Simulation summary

We ran SevenNet-l3i5 (machine-learned potential) on double perovskite O6Pb2SbSc (+4.5% isotropic strain within the (001) plane) and found that its strain energy per atom is 42.74 meV per atom and its half-trace of the in-plane stress tensor (compression negative) is 10.19 GPa.
We ran BLYP on cubic perovskite RbZnF3 (Pm-3m) (+0.75% shear strain between [110] and [001]) and found that its strain energy per atom is 0.097 meV per atom and its tangential stress is 0.276 GPa.
When TaTiW6 (#47) (+0.8% isotropic strain within the (001) plane) is calculated with PET-MAD-S 1.6 (machine-learned potential), the strain energy per atom is 2.213 meV per atom and the half-trace of the in-plane stress tensor (compression negative) is 2.673 GPa.
When ordered In0.75Ga0.25Se0.5S0.5 (#156) (+1.5% isotropic strain within the (0001) plane) is calculated with PBE+D3(BJ), the strain energy per atom is 3.016 meV per atom and the half-trace of the in-plane stress tensor (compression negative) is 1.182 GPa.